An ordered substitutional alloy with Sb occupying 1/8 of the N sites in AlN in P6₃mc (wurtzite structure, neutral Al8N7Sb cell of symmetry P3m1, in tension along [0001], other stresses relaxed) was studied in DFT-r2SCAN, where its Al-N bond length (most elongated bond of this type) under a tensile strain of 9.4% equals 2.372 Å and its Al-N bond length (most elongated bond of this type) under a tensile strain of 10% equals 2.458 Å.